With PBE, we obtain for lithium metaarsenite (P4mm) (remark: doubtful: it includes the strain energy of another functional's geometry) a heat of formation of -1.3 eV/atom.
Calculations on H5Nb (I4/m) with PET-MAD-S 1.6 (machine-learned potential) (remark: doubtful: it includes the strain energy of another functional's geometry) yield a heat of formation of 0.6 eV/atom.
Calculations on Cd3HgS3Se (Pm) with PBEsol yield a heat of formation of -0.5 eV/atom.
With PBEsol, we obtain for AlGa2InS6 (R3) a heat of formation of -0.8 eV/atom.
With LDA, we obtain for C4HfMgOs2 (P4mm) (remark: doubtful: it includes the strain energy of another functional's geometry) a heat of formation of 0.4 eV/atom.
With SevenNet-l3i5 (machine-learned potential), we obtain for In2PSb (P3m1) a heat of formation of -0.1 eV/atom.
Calculations on CGe3O8 (C2) with SevenNet-0+D3(BJ) (machine-learned potential) yield a heat of formation of -1.5 eV/atom.
With PBE+U, we obtain for Cl6EuRb4 (R-3c) a heat of formation of -2.4 eV/atom.